DFT results

r2SCAN gives BiAlSn2O8 (Immm, orthorhombic) a volume of 11.7 Å³ per atom.
rev-vdW-DF2 predicts that Tl2SrS2 (R-3m, rhombohedral) has a volume of 29.5 Å³ per atom.